In3Te [R-3m] was studied in DFT-r2SCAN, where its energy of formation equals -0.18 eV per atom.
CuPdBr6 [C2/m] was studied in r2SCAN+D3(BJ), where its energy of formation equals -0.50 eV per atom.
Within r2SCAN+SOC, La3P2 [R-3m] (remark: doubtful: it includes the strain energy of another functional's geometry) is found to have an energy of formation of -1.41 eV per atom.
Cs5HF4 [I4/m] was studied in PBEsol+D3(BJ) (remark: doubtful: it includes the strain energy of another functional's geometry), where its energy of formation equals -2.43 eV per atom.
CuCo2Sc4 [R-3m] was studied in optB86b-vdW (remark: doubtful: it includes the strain energy of another functional's geometry), where its energy of formation equals -0.27 eV per atom.
ordered ZnSiP1.5Sb0.5 [C2] was studied in DFT-r2SCAN, where its energy of formation equals -0.26 eV per atom.
HfKBr3 [P63/mmc] was studied in DFT-PBEsol, where its energy of formation equals -1.37 eV per atom.
Y4Sc3GaC4O4 [Pm] was studied in DFT-r2SCAN, where its energy of formation equals -1.93 eV per atom.